Computed values

[r²SCAN+U] Mg2Mn3Fe7O16 (space group Pm, No. 6): total magnetic moment per atom = 0.39 μB/atom
[r2SCAN] Ag2ZnFeO4 (space group P2/m, No. 10): average volume per atom = 12.2 Å³/atom
[r2SCAN] HfNi4Be4 (space group P4_2/nmc, No. 137): average volume per atom = 10.6 Å³/atom
[r²SCAN+rVV10] CsIBr (space group I4/mmm, No. 139): formation energy per atom = -1.36 eV per atom
[r2SCAN] FePd2Au (space group I4/mmm): ρ = 12.87 g/cc, energy above the convex hull of competing phases = 15 meV atom⁻¹, cohesive energy E_c = 4.22 eV per atom, DOS at the Fermi level = 0.39 per eV per atom
[r²SCAN+D4] cinnabar (HgS): total magnetic moment per atom = 0.00 μB/atom
[RPBE against the same structure] KNi2P2 (space group I4/mmm, No. 139), compare: structure: DFT-RPBE total energy minus that of the lower structure reported for this attempt = 37 meV atom⁻¹
[r2SCAN] Li2CuSb (space group F-43m, No. 216): ρ = 5.30 g/cc, cohesive energy E_c = 2.87 eV per atom
[r2SCAN] LiMnH3 (space group R3c): max. AM spin splitting = 0.20 eV, average AM spin splitting = 0.049 eV, altermagnetic (AM) stabilisation energy ΔE = min(E_non-AM) − min(E_AM) = 23.7 meV per magnetic atom
[r2SCAN] MgPdSi (space group P-62m): modulus of rigidity (G) = 41 GPa, Young's modulus E = 110 GPa
[r²SCAN+U] Mg3MnO4 (space group Pm-3m, No. 221): modulus of rigidity (G) = 110 GPa, Young's modulus E = 268 GPa
[r²SCAN+rVV10] Rb2V2OS2 (space group I4/mmm, No. 139): average volume per atom = 20.0 Å³/atom
[r²SCAN+rVV10] Sn2SbSe2I3 (space group C2/m, No. 12): total magnetic moment per atom = 0.00 μB/atom
[r2SCAN] orthorhombic SnS (space group Pnma, No. 62): ρ = 4.90 g/cc, energy above the convex hull of competing phases = -82 meV atom⁻¹, cohesive energy E_c = 3.57 eV per atom [observed: density = 5.08 g/cm³ (288 to 298 K), cohesive energy = 682 kJ/mol (heats of formation)]
[r2SCAN] Sr3Pt18Au4 (space group R-3m, No. 166): computed VBM–CBM gap = 0.00 eV
[r²SCAN+D4] As8S16 (space group P4, No. 75): formation energy per atom = 0.06 eV per atom
[r²SCAN+rVV10] K2CuSbCl6 (space group Fm-3m, No. 225): ρ = 3.01 g/cc, energy above the convex hull of competing phases = 56 meV atom⁻¹, cohesive energy E_c = 3.12 eV per atom
[r2SCAN] Ce3GeC (space group Pm-3m, No. 221): formation energy per atom = -0.52 eV per atom
[rev-vdW-DF2] HoHBr2 (space group P6_3/mmc, No. 194) (remark: 4f moments left out): net sheet magnetisation of a free-standing layer = 0 μB per nm²
[r2SCAN] ThPt5Ge (space group R-3, No. 148), no spin: formation energy per atom = -0.88 eV per atom
[r²SCAN+rVV10] HgHfF6 (space group P-6): ρ = 8.04 g/cc, energy above the convex hull of competing phases = 36 meV atom⁻¹, cohesive energy E_c = 4.75 eV per atom
[r2SCAN] SrAu4In4 (space group P4/nbm, No. 125): ρ = 9.95 g/cc, energy above the convex hull of competing phases = 71 meV atom⁻¹, cohesive energy E_c = 3.21 eV per atom, DOS at the Fermi level = 0.28 per eV per atom
[PBE] SmLuO3 (space group Cmcm, No. 63) (remark: 4f moments left out): total magnetic moment per atom = 0.00 μB/atom
[r²SCAN+D4] HfMoO4(TeO3) (space group P-3, No. 147): formation energy per atom = -2.28 eV per atom